Computed values

The etch step (*O)3Si(OCH3) + HF(g) + NH3(g) → (*O)2SiF(OCH3) + *OH + NH3(g) (HF breaking the Si-O back bond, with NH3 as the proton's relay) on OCH$_3$-terminated α-cristobalite SiO$_2$(101) at 4.9 OCH$_3$ nm⁻² (simulation cell of 1.63 nm²) was studied in r²SCAN+rVV10 (remark: this method missed its lab check on barriers), where its activation barrier (from the adsorbed state) equals 0.90 eV, its transition-state energy (relative to the separated reactants) equals -0.28 eV and its reverse barrier (from an intermediate) equals 0.16 eV. The etch step Br2(g) → Br (on a further Ge and a further Ge) + Br (on a further H), with the surface's Ge-Ge and Ge-H parted, which frees HBr (the first reaction of Br2 near the Ge-Ge back bond of (*Ge)GeBr3; once the site has reacted with 2 HBr) on Ge(111), with one H on each top Ge atom (1.25 nm² cell) was studied in rev-vdW-DF2//r²SCAN+rVV10 (remark: r2SCAN+rVV10 missed its lab check on barriers; a lower path may exist; another bond may react more easily; the saddle may be that of another motion), where its activation barrier (from the adsorbed state) equals 0.96 eV, its transition-state energy (relative to the separated reactants) equals 0.48 eV, its reverse barrier equals 0.48 eV and its overall barrier (largest rise from any state to a later one) equals 0.96 eV.